First-principles data

r2SCAN + one-dimensional multiphonon theory with HSE06 coupling gives N on C's site next to a vacancy of C in 4H-SiC (P63mc) (on the hexagonal site of C and the quasi-cubic site of C, net spin 1 μB at charge 0 and 0 μB at charge -1) (remark: from an extrapolated curve; other routes probably dominate; such values missed their lab check badly, and real capture can be far faster) a hole trapping cross-section at 300 K, direct multiphonon mechanism, trap charge -1 before capture of 5.5e-20 cm².
r2SCAN + one-dimensional multiphonon theory with HSE06 coupling predicts that the complex formed by a Ga-site vacancy and Si incorporated on the Ga sublattice (V(Ga)–Si(Ga)) in wurtzite GaN (P6₃mc, hexagonal) (N↑ − N↓ equivalent to 1 μB at q = -1 and 0 μB at q = -2) (remark: from an extrapolated curve; other routes probably dominate; such values missed their lab check badly, and real capture can be far faster) has a hole trapping cross-section at 300 K, direct multiphonon mechanism, trap charge -2 before capture of 4.2e-19 cm².